Simulation summary

Formula; Symmetry; System; Theory; Remark; Result; expt.
CaIrFeP2; I-4m2; -; DFT-PBEsol; -; "density 7.875 g/cm³; mean distance to the nearest neighbour 2.439 Å; lattice constant a 3.905 Å; lattice constant c 9.683 Å; mean distance from the Ir site to its 4 nearest neighbours 2.294 Å"; -
Cu3CoPtNi; P4mm; -; DFT-PBEsol; -; "density 11.78 g/cm³; mean distance to the nearest neighbour 2.496 Å; lattice constant a 2.623 Å; lattice constant c 10.32 Å; mean distance from the Cu site to its 12 nearest neighbours 2.561 Å"; -
InAl6P2As5; Imm2; -; DFT-r2SCAN; -; "density 3.699 g/cm³; mean distance to the nearest neighbour 2.443 Å; lattice constant a 4.011 Å; lattice constant b 4.018 Å; lattice constant c 39.73 Å; mean distance from the In site to its 4 nearest neighbours 2.567 Å"; -
CaBi2GeO6; R3; -; DFT-r2SCAN; -; "density 7.656 g/cm³; mean distance to the nearest neighbour 2.033 Å; lattice constant a 5.734 Å; lattice constant c 14.32 Å; mean distance from the Ge site to its 3 nearest neighbours 1.892 Å"; -
Ba2Ag4Sn3As; P-4m2; -; DFT-r2SCAN; -; "density 7.219 g/cm³; mean distance to the nearest neighbour 2.964 Å; lattice constant a 4.837 Å; lattice constant c 11.18 Å; mean distance from the As site to its 4 nearest neighbours 2.788 Å"; -
Pb2Zn2Se3Te; P3m1; -; DFT-PBEsol; -; "density 6.301 g/cm³; mean distance to the nearest neighbour 2.647 Å; lattice constant a 4.098 Å; lattice constant c 16.48 Å; mean distance from the Pb site to its 4 nearest neighbours 2.995 Å"; -
Pt5CoCu4Bi2; Cm; -; DFT-PBEsol; -; "density 15.46 g/cm³; mean distance to the nearest neighbour 2.645 Å; lattice constant a 14.21 Å; lattice constant b 3.839 Å; lattice constant c 7.926 Å; β of the conventional cell 122.0 °"; -
LaFeIrSi2; F222; ordered variant in F222; DFT-r2SCAN; -; "density 8.652 g/cm³; mean distance to the nearest neighbour 2.479 Å; lattice constant a 5.792 Å; lattice constant b 10.12 Å; lattice constant c 17.40 Å"; -
Fe2Ir5Si; Pbam; -; DFT-r2SCAN; not the ground state; "density 16.83 g/cm³; mean distance to the nearest neighbour 2.499 Å; lattice constant a 5.263 Å; lattice constant b 10.23 Å; lattice constant c 4.034 Å; mean distance from the Ir site to its first shell of neighbours 2.720 Å"; -
ZrTiV3Co; R3m; -; DFT-r2SCAN; -; "density 6.509 g/cm³; mean distance to the nearest neighbour 2.635 Å; lattice constant a 5.049 Å; lattice constant c 12.16 Å; mean distance from the Co site to its 6 nearest neighbours 2.497 Å"; -
ZnSe (zinc monoselenide); -; starting from the zincblende phase; DFT-r2SCAN; -; "density 5.272 g/cm³; mean distance to the nearest neighbour 2.453 Å; lattice constant a 5.666 Å; shortest distance from Zn to another atom 2.453 Å"; density 5.264 g/cm³ (cubic, single crystal, 300 K), a = 5.65 Å (zinc blende)
TaTcIrIn; P4_2/mmc; -; DFT-r2SCAN; -; "density 14.91 g/cm³; mean distance to the nearest neighbour 2.767 Å; lattice constant a 4.484 Å; lattice constant c 6.488 Å; mean distance from the In site to its 8 nearest neighbours 2.767 Å"; -
CaGaSn4; Immm; -; DFT-r2SCAN; -; "density 6.062 g/cm³; mean distance to the nearest neighbour 3.043 Å; lattice constant a 4.426 Å; lattice constant b 6.814 Å; lattice constant c 10.62 Å; mean distance from the Ga site to its 10 nearest neighbours 3.198 Å"; -
Ir2Co8Ni; C2/m; -; DFT-r2SCAN; -; "density 11.93 g/cm³; mean distance to the nearest neighbour 2.459 Å; lattice constant a 12.77 Å; lattice constant b 3.640 Å; lattice constant c 5.730 Å; β of the conventional cell 107.0 °"; -
Co2NbGe2; P4/mbm; -; DFT-r2SCAN; -; "density 9.030 g/cm³; mean distance to the nearest neighbour 2.479 Å; lattice constant a 6.994 Å; lattice constant c 2.677 Å; mean distance from the Co site to its 6 nearest neighbours 2.449 Å"; -
W2NiPt; Pmmm; -; DFT-r2SCAN; -; "density 18.00 g/cm³; mean distance to the nearest neighbour 2.609 Å; lattice constant a 2.682 Å; lattice constant b 3.993 Å; lattice constant c 5.353 Å; mean distance from the Ni site to its 12 nearest neighbours 2.707 Å"; -